First-principles data

Crystal	Space group	System	Functional	Remark	Result
a-InZnO (In:Zn = 1:3)	-	Zn atom (bonded to 4 O; 2.81 Å from the defect) at an O vacancy holding two H (charge +2; as one H on metal and a hydroxyl; the missing O was bonded to 2 In and 2 Zn; nearest metals Zn at 1.8 Å, Zn at 2.3 Å, In at 2.5 Å, In at 2.6 Å and Zn at 2.8 Å)	LAK on r²SCAN geometries	such values missed their lab check; a learned potential made the glass	⁶⁷Zn quadrupolar coupling constant C_Q 19.8 MHz
one rhenium atom on an unsupported, defect-free monolayer of GaS	-	-	RPBE on r²SCAN+rVV10 geometries	the same calculation in r2SCAN+rVV10 missed its lab check; a second code binds it more weakly	E_sheet + E_free atom − E_sheet+atom at the most stable site 3.34 eV
gas-phase abstraction Rh(C2H4)2(acac) + OH → Rh(CH3C(O)CHC(CH2)O)(C2H4)2 + H2O	-	acac: acetylacetonate	r²SCAN-D4//ωB97X-D3(BJ)	the same calculation in ωB97M-V missed its lab check on transition metals' reaction enthalpies	ΔH of reaction at 298 K -106.9 kJ/mol
first intermediate of Si-N bond cleavage by OH⁻ in the silicon nitride cluster model Si(NH2)2F-NHSiH3 in aqueous solution	-	3 further explicit waters, etchant at 1 mol/L, associative path; at this point: adduct	B3LYP-D4/C-PCM	-	Si–N_LG distance (LG: leaving group) 1.755 Å; new Si–O bond length 1.785 Å; angle between the newly bound group and the leaving group at the reaction center 94 deg
zirconium disilicide (ZrSi2)	Cmcm, No. 63	Si lattice sites left vacant at random, 5.9 per 100 lattice sites, or 9% of the Si sites, atoms at rest, averaged over directions	LDA + Kubo-Greenwood on PBEsol geometries	not checked against measurements	ρ_res 195 uOhm cm; concentration-normalised residual resistivity of the defects 33 μΩ cm per % of sites
cubic diamond (carbon)	-	point defect F_C	DD-RSH-CAM	a further charge may be stable	highest stable charge state 1 e
the gas-phase dissociative ionization e⁻ + Si(OH)(OtBu)2 → Si(OH)(OtBu) + OtBu⁺ (rearranged) + 2 e⁻	-	-	r²SCAN-D4//ωB97X-D3(BJ)	not checked against measurements	thermochemical reaction threshold ΔE(0 K) 8.97 eV
interstitial Li in a-SiCN:H with 21 at.% H	-	charge 0, mean over cells	r²SCAN	the glass is a bond-switching model; the guest binds to a flaw of the glass in some cells; charge or spin leaves the guest in some cells	Bader charge of Li at the start of migration 0.89 e; M_tot at the migration IS 1 μB; distance from Li to its nearest atom at the start of migration 1.95 Å; distortion energy of the amorphous matrix in the initial state of migration 0.62 eV
amorphous mixed oxide of indium, gallium and zinc in the atomic proportions 1:3:6	-	O atom (bonded to 1 In, 1 Ga and 2 Zn; 2.91 Å from the defect) at an O vacancy holding one H (charge +1; as H on metal; the missing O was bonded to 1 Ga and 2 Zn; nearest metals Ga at 1.8 Å, Zn at 1.9 Å, Zn at 2.3 Å, Zn at 2.6 Å and Ga at 3.3 Å)	HSE06 on r²SCAN geometries	such values missed their lab check; a learned potential made the glass; the sign means little, as η is near 1	¹⁷O quadrupole coupling constant (C_Q) -2.20 MHz
zincblende carborundum	-	point defect O_C, 3C polytype, charge +1, spin 1/2, about Td symmetry, nucleus: Si with 4 C at 1.87 to 1.89 Å, 3.09 Å from the atom with the most spin, mean of 12 alike	HSE	the cell is far too small for this state; the isotropic part lacks core polarization	weakest principal silicon-29 hyperfine coupling 0.01 MHz; intermediate-magnitude principal value of the ²⁹Si hyperfine tensor -0.08 MHz; ²⁹Si A-tensor eigenvalue of greatest magnitude -2.08 MHz
gaseous RuBr2(CO)2	-	name: dibromodicarbonylruthenium	ωB97M-V//ωB97X-D3(BJ)	a ground state's spin is unsure	energy of the optimised cation relative to the vertically ionised molecule -0.22 eV
β-gallium sesquioxide	-	point defect Zn_Ga, charge +1, spin 1, on the Ga site with 4 O at a mean 1.84 Å, about Cs symmetry, nucleus: Ga with 4 O at 1.82 to 1.87 Å, 3.22 Å from the atom with the most spin, mean of 2 alike	DD-PBE0 on HSE06 geometries	the isotropic part lacks core polarization	isotropic hyperfine parameter a(⁶⁹Ga) -13.3 MHz; ⁶⁹Ga anisotropic hyperfine parameter b (A∥ = a + 2b) 0.27 MHz
m-HfO2(-111) (clean)	-	reaction SiMe3(NMe2) → SiMe3* + NMe2* (dissociative adsorption), 1.31 nm² cell	rev-vdW-DF2//r²SCAN+rVV10	r2SCAN+rVV10 missed its lab check on barriers	energy barrier measured from the adsorbed state 0.51 eV; ΔE‡ measured from the infinitely separated reactants -0.63 eV; reverse reaction barrier 0.51 eV; effective energy barrier (largest climb from any state to any later state on the path) 0.51 eV
perovskite CaTiO3 with 6 Zr for Ti in 8 formula units	-	one quasi-random cell, stress-free, space group P21, pseudocubic axes a ≤ b ≤ c	PBEsol on r²SCAN+rVV10 geometries	this method missed its lab check	optical dielectric constant ε_opt (E ∥ a) 4.99; ε∞ (E ∥ b) 4.96; ε∞ (E ∥ c) 4.80
reaction AsCl2Br(g) + e⁻ → AsClBr(g) + Cl⁻(g)	-	-	B2GP-PLYP-D3(BJ)//ωB97X-D3(BJ)	not checked against measurements	thermochemical reaction threshold ΔE(0 K) -0.43 eV
solid-state Fe(C5H5)2	-	molecular crystal, space group P21/c, 2 formula units per primitive cell	r²SCAN-D4//rev-vdW-DF2	the same calculation in rev-vdW-DF2 missed its lab check on differences between like compounds	static sublimation energy without vibrational contributions 70.2 kJ/mol; ΔH_subl at T = 298 K 65.0 kJ/mol; D4 vdW part of the vibrationless sublimation energy 46.7 kJ/mol
amorphous Si2N2O	-	reaction Si-N + H2 → Si-H + H-N of one molecule with one Si-N bond, lowest found in a search over such bonds	PBE0-D3(BJ) on r²SCAN+rVV10 geometries	barely checked against measurements; a learned potential made the glass; probably about 0.2 eV too low, to judge by coupled cluster on molecules	energy of the activated complex relative to the free gas and the bare glass 0.97 eV
α-cristobalite SiO2(101) with 4.9 single silanols per nm²	-	reaction O-MoCl4* + BH3 → O-MoHCl3* + BH2Cl (ligand swap with a co-reactant; following O-H* + MoCl5 → O-MoCl4* + HCl; the grafted Mo is bonded to one O of the surface), 1.63 nm² cell	r²SCAN+rVV10	-	ZPE shift of the forward reaction barrier, from the adsorbed state -0.06 eV; zero-point energy correction to the transition-state energy relative to the separated reactants 0.08 eV; ΔZPE_ads before reaction 0.15 eV; ZPE correction to the reaction energy, separated reactants → separated products 0.03 eV
single gas-phase pair of neutral Si and Kr atoms	-	lowest electronic state found, classical scattering by the repulsive part of the potential, by centre-of-mass energy	scalar-relativistic ωB97M-V	not checked against measurements	cross section for momentum transfer at an energy of 100 eV 3.91 Å²; cross section for momentum transfer at an energy of 300 eV 2.16 Å²; cross section for momentum transfer at an energy of 1000 eV 1.04 Å²; cross section for momentum transfer at an energy of 3000 eV 0.480 Å²
scandium trialuminide (Al3Sc)	-	close-packed B-type step (triangular microfacet) on the (111) surface, L12 structure, unreconstructed, one layer high, from the vicinal (221) surface with terraces 8.3 Å wide, second lowest-energy edge termination in PBEsol at midway chemical potentials, whose least coordinated atom is Al with 7 neighbours, with 0.33 fewer Sc atoms per period than the crystal and its terraces would have	GGA-PBEsol	-	step relaxation energy per period (unrelaxed minus relaxed) 123 meV; additional missing neighbours per period along the step compared with the terraces (within 3.46 Å) 4; repeat distance along the step 5.76 Å; height difference between adjacent terraces 2.35 Å
Al3Ti	I4/mmm	antisite disorder, D022 structure, long-range order parameter 0.89, where 1 is ordered and 0 random	r²SCAN on PBEsol geometries	-	Fermi-level DOS per atom 0.45 states/(eV atom); ΔE per atom with respect to the ideal crystal 0.058 eV per atom
the gas-phase dissociative electron attachment e⁻ + Al(NH2)2 → Al(NH2) + NH2⁻	-	-	r²SCAN-D4//ωB97X-D3(BJ)	not checked against measurements	thermochemical reaction threshold ΔE(0 K) 2.25 eV
one Co atom on free-standing graphene with a six-atom hole (one ring) whose 6 rim atoms are replaced by N	-	-	rev-vdW-DF2 on r²SCAN+rVV10 geometries	the same calculation in r2SCAN+rVV10 missed its lab check	E_sheet + E_free atom − E_sheet+atom at the most stable site 4.30 eV; energy at the global minimum site vs. adatom on the pristine sheet -3.52 eV
pre-reactive complex for the oxidative addition reaction RhCl(PF3)2 + N2H4 → Rh(NH2)2Cl(PF3)2 in the gas phase	-	singlet	ωB97X-D3(BJ)	-	N···N separation for the bond broken by the reaction 1.44 Å; breaking N–N bond order from Mayer analysis 1.08; Rh–N bond length (shorter bond formed by the reaction) 2.15 Å; MBO of the shorter Rh–N bond formed by the reaction 0.45; bond distance d_Rh–N of the longer bond created by the reaction 2.97 Å; rhodium–nitrogen Mayer bond order for the longer bond formed during the reaction 0.04